Crystal	Symmetry	Functional	Magnetic moment per atom [μ_B/atom]
Li2SrI4	I-42m	r2SCAN+rVV10	0.00